{"compound": "CsCrTe2", "space_group": "R-3m", "system": "(11-20) surface plane, film thickness 4.1 Å", "method": "r2SCAN meta-GGA", "work function φ [eV]": 3.64}
{"compound": "CoPt2Ni", "system": "(100)-oriented film, ~9 Å thick ({110} of the parent tetragonal lattice)", "method": "r2SCAN meta-GGA", "remark": "doubtful: the cell isn't fully relaxed", "work function φ [eV]": 5.10}
{"compound": "Fe3Co2Pd", "space_group": "P4/mmm", "system": "(1 1 0) surface plane, film thickness 7.7 Å", "method": "optB88-vdW", "work function φ [eV]": 4.67}
{"compound": "Sc3Zn4Si2", "space_group": "P-62m", "system": "(10-10) surface plane, film thickness 5.6 Å", "method": "r2SCAN+D3(BJ)-ATM", "work function φ [eV]": 3.47}
{"compound": "HfTi2C", "space_group": "Cmmm", "system": "(100) surface, 9.2 Å film", "method": "DFT-LDA", "work function φ [eV]": 4.23}
{"compound": "Y2Sb", "space_group": "P4/nmm", "system": "(001) surface, 8.4 Å film", "method": "HSE06 hybrid DFT", "work function φ [eV]": 2.39}
{"compound": "ScTi4Ir5", "space_group": "P4/mmm", "system": "(110) surface, 8.3 Å film", "method": "r2SCAN+SOC", "work function φ [eV]": 4.35}
{"compound": "W6Mo", "space_group": "I4/mmm", "system": "(1 0 1) surface plane, film thickness 9.4 Å", "method": "WC", "work function φ [eV]": 3.64}